First-principles data

[r2SCAN meta-GGA] TaNbMn4Sn2 (P4/mmm): density = 9.25 g/cm³, energy above competing phases = 25 meV/atom, cohesive energy = 4.31 eV/atom, states at Fermi level = 0.37 per eV per atom
[r²SCAN+U] K2LaTi2OsO9 (P-3m1): largest atomic moment = 1.22 μB, magnetisation = 0.00 T, lead of parallel spins over the best other order = -90 meV per magnetic atom
[r²SCAN+U+rVV10] CoHfSnO6 (P-31c): net magnetic moment = 0.0 μB/atom
[r2SCAN meta-GGA] MgCoNi (Imma), (301) surface: surface energy = 1.9 J/m2